Task: estimate the r²SCAN+rVV10 result for the (101) surface of ZnCdAgTe3 [#12].
Answer: E_surf 0.3 J/m2

Task: estimate the r2SCAN result for the (20-21) surface of ZrN [P63/mmc].
Answer: E_surf 2.2 J/m2

Q: What does r²SCAN+rVV10 give for the (111) surface of YRbTe4 [#125]?
A: The E_surf is 0.5 J/m2.

Task: estimate the r2SCAN result for the (10-3) surface of MgVO2 [P2/m] (remark: may be polar).
Answer: E_surf 1.6 J/m2

Q: What does r²SCAN+rVV10 give for the (012) surface of Rb2AgVTe4 [Fddd]?
A: The E_surf is 0.2 J/m2.

Q: What does r2SCAN give for the (111) surface of full-Heusler GaTiCo2?
A: The E_surf is 2.7 J/m2.

Q: What does r²SCAN+rVV10 give for the (10-11) surface of AlGa5Sb5As [#156]?
A: The E_surf is 0.8 J/m2.

Task: estimate the r2SCAN result for the (211) surface of Hg4SeS3 [#215].
Answer: E_surf 0.2 J/m2